First-principles data

* Ga<sub>4</sub>N<sub>2</sub>PAs (space group P3m1, No. 156), neutral gallium-on-phosphorus antisite defect, 32 atoms per supercell: PBE mean outward displacement of first-shell atoms from the defect site 0.064 Å, largest host-atom relaxation distance 0.200 Å
* CoNi<sub>3</sub>Si<sub>8</sub> (space group Pm-3m, No. 221), neutral missing nickel atom, 24 atoms per supercell: PBE mean outward displacement of first-shell atoms from the defect site -0.083 Å, largest host-atom relaxation distance 0.084 Å